Calculated properties

Crystal; System; Method; ΔE_ZPE, adsorbed reactant to TS [eV]; Zero-point energy correction to the TS energy with respect to the isolated reactants [eV]; ΔZPE_ads (before reaction) [eV]; Zero-point term in the energy of reaction, referenced to the separated reactants [eV]
α-cristobalite SiO2(101) surface with 4.9 OCH3 groups per nm²; etch step (*O)3Si(OCH3) + H2O(g) → (*O)2Si(OCH3)(OH) + *OH (H2O breaking the Si-O back bond), 1.63 nm² supercell; r2SCAN+rVV10; -0.08; 0.01; 0.09; 0.10